Simulation summary

amorphous InGaZnO4 of low density (5.24 g/cm³), O atom (bonded to 1 In, 1 Ga and 1 Zn at 1.81 to 2.08 Å), defect-free, quenched sample 1
functional: r2SCAN
remark: such values missed their lab check; a learned potential made the glass
quadrupole coupling C_Q of ¹⁷O: -4.70 MHz
field-gradient asymmetry η: 0.85

amorphous In-Ga-Zn oxide (In:Ga:Zn = 4:2:3), O atom (bonded to 2 In and 1 Ga; 3.91 Å from the defect) at interstitial H (charge -1; as H on metal; nearest metals In at 1.9 Å, In at 2.1 Å, In at 3.0 Å, Zn at 3.3 Å and Ga at 3.6 Å)
functional: r2SCAN
remark: such values missed their lab check; a learned potential made the glass; usually not the lowest form at this charge
quadrupole coupling C_Q of ¹⁷O: 4.61 MHz
field-gradient asymmetry η: 0.79

amorphous oxide of In and Ga in the atomic ratio 3:1, O atom (bonded to 4 In; 3.94 Å from the defect) at interstitial H (charge -1; as a hydroxyl; nearest metals In at 2.4 Å, In at 2.5 Å, In at 2.6 Å, Ga at 2.9 Å and In at 2.9 Å)
functional: r2SCAN
remark: such values missed their lab check; a learned potential made the glass; it may ionize in a larger cell; metals trap two of the electrons, and in HSE06 such forms are almost never as stable as charge +1
quadrupole coupling C_Q of ¹⁷O: 2.34 MHz
field-gradient asymmetry η: 0.35

amorphous mixed oxide of indium, gallium and zinc in the atomic proportions 1:3:6, O atom (bonded to 4 Zn at 1.94 to 1.99 Å), quenched sample no. 2, free of defects
functional: HSE06 on r2SCAN geometries
remark: such values missed their lab check; a learned potential made the glass
quadrupole coupling C_Q of ¹⁷O: 1.39 MHz

amorphous mixed oxide of indium, gallium and zinc in the atomic proportions 1:3:2, O atom (bonded to 1 In, 2 Ga and 1 Zn; 2.75 Å from the defect) at an O vacancy holding two H (charge +2; as one H on metal and a hydroxyl; the missing O was bonded to 1 In, 1 Ga and 2 Zn; nearest metals Ga at 1.7 Å, Zn at 2.1 Å, Zn at 2.3 Å, In at 2.8 Å and Ga at 3.5 Å)
functional: LAK on r2SCAN geometries
remark: such values missed their lab check; a learned potential made the glass
quadrupole coupling C_Q of ¹⁷O: 2.92 MHz